Within ωB97X-D3(BJ), the gas-phase reaction of Pt(CH3)2 with SiHCl3 giving the oxidative-addition product PtH(SiCl3)(CH3)2 (remark: a species has a lower, rearranged form; the bond is only partly broken in the product) is found to have a q_Hirshfeld(Pt) in the product of 0.33 e.